Simulation summary

aqueous equilibrium [MoO2(HPO4)(OH)(H2O)2]⁻ ⇌ [MoO3(HPO4)]²⁻ + 2 H2O + H⁺, ligand, in any protonation state: phosphate | PBE0-D3(BJ)/SMD//B3LYP-D4 with 12 explicit outer waters (remark: the same calculation in ωB97M-V/SMD missed its lab check; the method's mean absolute error on like measurements is 2.2 log units) | pK_a at 25 °C: -0.8
HfZrO₄ in #7, Sc-N pair (Sc_Hf–N_O), polar orthorhombic phase, Hf and Zr in alternate (001) planes, charge +3, spin 1/2, on the O site with 2 Hf and 1 Zr at a mean 2.11 Å, about C1 symmetry, nucleus: O with 1 N at 1.34 Å, 1 Sc at 2.14 Å, 1 Zr at 2.37 Å and 1 Hf at 2.85 Å, 1.34 Å from the atom with the most spin | DD-PBE0 on HSE06 geometries | isotropic hyperfine interaction with the oxygen-17 nucleus: -17.9 MHz | uniaxial hyperfine constant b of the oxygen-17 nucleus (A∥ = a + 2b): -35.5 MHz | electric quadrupole interaction constant eQV_zz/h of O-17: -12.1 MHz | net spin within the atom's Voronoi cell: 0.193 electrons
cubic MgZn₇Se₈ in #216, Cr incorporated on the Mg sublattice (Cr_Mg), ordered alloy | HSE06 (remark: this method missed its lab check on levels) | ZPL (e⁻ capture at q = +1): 1.92 eV | Franck–Condon shift for electron capture at charge +1: 0.33 eV | avg. phonon energy (e⁻ capture at q = +1): 25 meV | lower bound on the electron–phonon coupling strength (Huang–Rhys S) for electron capture at defect charge +1: 13.5 | classical electron capture barrier ΔEb (initial charge +1): 1.89 eV | emission peak energy for radiative electron capture in charge state +1: 1.59 eV
beta-Ga₂O₃, Be incorporated on the Ga sublattice (Be_Ga), Ga site type: 4 × O at mean 1.84 Å, spin polarization 1 μB at q = 0 and 0 μB at q = -1 | HISS + one-dimensional multiphonon theory with HSE06 coupling (remark: such values missed their lab check badly, and real capture can be far faster) | electron capture cross section by direct multiphonon emission at 300 K for the defect in charge state 0: 3.8e-22 cm²
single Zn adatom on the bare wurtzite ZnO(101̄0) surface | transition-state theory on HSE06//r2SCAN+rVV10 with r2SCAN+rVV10's prefactor (remark: the same calculation in r2SCAN+rVV10 missed its lab check on barriers) | site-to-site jump frequency per path along the easiest direction at 25 °C: 470000 s⁻¹ | site-to-site jump frequency per path along the easiest direction at 100 °C: 1.1e+07 s⁻¹ | site-to-site jump frequency per path along the easiest direction at 250 °C: 4e+08 s⁻¹ | site-to-site jump frequency per path along the easiest direction at 400 °C: 3e+09 s⁻¹
single Ge atom adsorbed on clean RuAl(110) | transition-state theory on r2SCAN+rVV10 with rev-vdW-DF2's prefactor (remark: this method missed its lab check on barriers; the slab's magnetism may be an artefact) | Γ_hop per path in the second easiest direction at 25 °C: 5e-06 s⁻¹ | Γ_hop per path in the second easiest direction at 100 °C: 0.023 s⁻¹ | Γ_hop per path in the second easiest direction at 250 °C: 330 s⁻¹ | Γ_hop per path in the second easiest direction at 400 °C: 67000 s⁻¹
interstitial La in borosilicate glass at 4 B : 15 Si, charge state +3, averaged over the lowest-energy site in each cell | r2SCAN (remark: the glass is a bond-switching model) | net Bader charge of La: 2.36 e | net spin moment: 0.0 μ_B
reactant complex of the gas-phase protolysis TiCp(OH)Cl2 + H2O → TiCp(OH)2Cl + HCl, multiplicity: singlet | ωB97X-D3(BJ) | S − S(separated reactants) at 298 K and 1 bar: -132.5 J/(mol K) | total Hirshfeld charge of the reactant 1 fragment: -0.07 e
amorphous In-Ga mixed oxide with a molar In-to-Ga ratio of 1:2, O atom (bonded to 3 Ga; 3.24 Å from the defect) at an O vacancy with one H 3.6 Å away (charge -1; as H on metal; the missing O was bonded to 1 In and 2 Ga; the metals nearest to the vacant site are In at 1.5 Å, Ga at 1.7 Å, In at 2.5 Å, Ga at 3.0 Å and Ga at 3.3 Å) | r2SCAN (remark: not checked against measurements; a learned potential made the glass; metals trap two of the electrons, and in HSE06 such forms are almost never as stable as charge +1; without the cell's charged background, about 0.2 eV higher per unit of positive charge; with the core hole its sign may differ) | initial-state contribution to the O 1s binding energy shift from the average over O atoms in the defect-free film: 0.31 eV | defect-induced initial-state shift in the O 1s binding energy of the same atom: -0.45 eV
amorphous In-Zn oxide (In:Zn = 1:1), Zn atom (bonded to 4 O; 3.45 Å from the defect) at interstitial H (charge -1; as a hydroxyl; nearest metals In at 2.2 Å, Zn at 2.3 Å, Zn at 2.3 Å, Zn at 2.5 Å and Zn at 2.8 Å) | r2SCAN (remark: such values missed their lab check; a learned potential made the glass; it may ionize in a larger cell; metals trap two of the electrons, and in HSE06 such forms are almost never as stable as charge +1) | ⁶⁷Zn quadrupole coupling constant (C_Q): 20.3 MHz | asymmetry parameter η of the electric field gradient tensor: 0.29
amorphous Si₂N₂O with 1.7 NH₂, 3.4 OH and 3.4 NH per nm², after adsorbing 6.8 HF per nm², cell area 1.18 nm² | r2SCAN+rVV10 (remark: a rebuilt layer, which a real surface needn't reach; from a provisional projection; one patch of a glass that a learned potential made; the starting surface has a lower form) | F-Si ICOHP (avg.), added F attached to 1 Si: -8.88 eV | ICOBI_avg (F–Si) for added F with 1 F–Si bonds: 0.66
substitutionally Zr-doped MgZnO₂ (Pmc21, 12.5% of Zn sites, 2.6×10²¹ cm⁻³), ordered alloy supercell, periodic charge-neutral doping, pristine r2SCAN lattice constants, SOC not included | r2SCAN (remark: not checked against measurements; the host is distorted throughout the cell; the valence band edge is ill-defined) | calculated mean energy of the in-gap dopant band (VBM = 0): 1.83 eV | calculated lowest energy of the dopant-induced band in the gap, referenced to the top of the valence band: 1.30 eV | calculated top of the impurity band in the band gap, measured from the valence band maximum: 2.04 eV | proportion of in-gap impurity band states occupied by electrons: 100 % | projection of the in-gap impurity band onto the Zr atom: 2 % | contribution from the neighbours of Zr to the impurity band in the band gap: 2 %
cubic GaAs, Ag incorporated on the Ga sublattice (Ag_Ga), charge -1, spin 1/2, about C1 symmetry, nucleus: Ga with 4 As at 2.42 to 2.46 Å, 2.42 Å from the atom with the most spin | r2SCAN on HSE06 geometries (remark: sensitive to the k-mesh) | net spin within the atom's Voronoi cell: 0.002 electrons
gaseous InI3, name: indium triiodide | G0W0@ωB97X-D3(BJ)//ωB97X-D3(BJ) | vertical ionization energy from occupied level 1 (counted from the HOMO, degenerate levels as one): 9.9 eV
TS1 structure on the aqueous-phase pathway for Si–Ge scission of Si(OH)₂F-GeH₃ (a molecular model of SiGe) by the OH⁻ anion, 3 further explicit waters, etchant at 1 mol/L, associative path; at this point: Si-O forms | ωB97M-V/SMD//B3LYP-D4 | bond order (Wiberg) of the Si–Ge linkage to the departing fragment: 0.89 | charge of the central Si in Knizia's intrinsic atomic orbital scheme: 1.60 e | intrinsic atomic orbital (IAO) charge of the departing germanium: 0.13 e | Si-O Wiberg bond order (forming bond): 0.15
EtSH adsorbed on Ge(111), with one Cl on each top Ge atom, coverage 0.80 per nm², intact | r2SCAN+rVV10 | deformation energy of the surface: 0.00 eV | ΔE_def of the adsorbate: 0.00 eV | adsorbate-surface interaction energy relative to the deformed fragments: -0.26 eV | non-local van der Waals contribution to the adsorption energy: -0.17 eV
cubic CoAl in #221, cleavage fracture on (111) planes | r2SCAN (remark: this method missed its lab check; leaves out plastic flow and lattice trapping) | minimum Griffith mode-I fracture toughness over crack-front directions: 1.47 MPa m^0.5 | highest mode-I Griffith critical stress intensity KG among all crack-front directions: 1.48 MPa m^0.5
Si₃N₄/GaN system (polar GaN orientations), N atom (bonded to 2 Si at 1.73 to 1.74 Å and 1 Ga at 1.88 Å; 2.9 Å from the defect's centre; 1.1 Å into the amorphous Si3N4 from the interface at the Ga face (0001) of GaN) at an N dangling bond (backed by two Si and one Ga) (charge -1; 1.3 Å into the amorphous Si3N4 from the interface at the Ga face (0001) of GaN) in a stack | r2SCAN ΔSCF on HSE06 geometries (remark: atoms' shifts narrowly missed their lab check; one small model of the interface) | ΔEB(N 1s) relative to the same atom in the defect-free system: -0.55 eV
tetragonal Ru₂Al₃ in #139, Hf incorporated on the Ru sublattice (Hf_Ru), rich limits from the elemental reference phases or the onset of spontaneous vacancy formation, neglecting secondary compound phases | optB86b-vdW on r2SCAN geometries (remark: not checked against measurements) | Hf impurity formation energy in the Ru-rich limit, referenced to bulk Hf: 1.38 eV | Hf impurity formation energy in the Al-rich limit, referenced to bulk Hf: -0.29 eV
substitutional lithium on an zirconium site in a-ZrB₂, averaged over sites | PBEsol on r2SCAN geometries (remark: not checked against measurements; a learned potential made the glass; sites were chosen for an easy hop of the host's atom) | binding energy of the solute–V_Zr pair at neighbouring sites (positive = bound): 0.09 eV | jump barrier into an adjacent zirconium vacancy: 0.32 eV | vacancy-hop activation energy relative to Zr self-diffusion (migration barrier difference minus binding energy): -1.17 eV
protonolysis reaction Sn(CH₃)(OH)₃(g) + H₂O(g) → Sn(OH)₄(g) + CH₄(g) | transition-state theory with Eckart tunneling on PBE0-D3(BJ)//ωB97X-D3(BJ) (remark: the same calculation in ωB97M-V missed its lab check on rates) | log10 of the high-pressure-limit rate constant (cm³ molecule⁻¹ s⁻¹) at 100 °C: -31.0 | log10 of the high-pressure-limit rate constant (cm³ molecule⁻¹ s⁻¹) at 200 °C: -27.5 | log10 of the high-pressure-limit rate constant (cm³ molecule⁻¹ s⁻¹) at 300 °C: -25.2 | log10 of the high-pressure-limit rate constant (cm³ molecule⁻¹ s⁻¹) at 400 °C: -23.5
α-cristobalite SiO2(101) with 4.9 single silanols per nm², reaction O-Al(NMe2)2* + NH3 → O-Al(NH2)(NMe2)* + HNMe2 (co-reactant's ligand exchange; following O-H* + Al(NMe2)3 → O-Al(NMe2)2* + HNMe2; the grafted Al is bonded to one O and one OH of the surface), 1.63 nm² cell | HSE06-D3(BJ)//r2SCAN+rVV10 (remark: r2SCAN+rVV10 missed its lab check on barriers; a higher saddle may lie on the way; the path ends above the lowest product, and the step's own rise may be far lower; the saddle covers only a later part of the step) | overall Ea (max. rise from any state to a later state, incl. desorption): 1.87 eV
clean InP(110), neutral Sb atom on P's site, 1.47 nm² cell | r2SCAN+rVV10 | average Sb–host bond length in the topmost atomic layer: 2.80 Å | average Sb–host bond length for Sb in the second atomic layer: 2.76 Å | mean Sb–host bond length d_avg at a site in the third atomic layer: 2.77 Å | fourth-layer mean Sb–host bond length: 2.74 Å | mean bond length ⟨d(Sb–host)⟩ for Sb at a site in the 6th atomic layer: 2.74 Å
amorphous form of InGaZnO₄, O atom (bonded to 2 In, 1 Ga and 1 Zn; 3.42 Å from the defect) at an O vacancy with one H 3.4 Å away (charge -1; as H on metal; the missing O was bonded to 3 In and 1 Ga; the metals nearest to the vacant site are Ga at 1.5 Å, Zn at 1.9 Å, Ga at 2.2 Å, Zn at 3.2 Å and Ga at 3.3 Å) | r2SCAN (remark: such values missed their lab check; a learned potential made the glass; metals trap two of the electrons, and in HSE06 such forms are almost never as stable as charge +1; the sign means little, as η is near 1) | ¹⁷O quadrupole coupling constant (C_Q): -2.16 MHz | asymmetry parameter η of the electric field gradient tensor: 0.94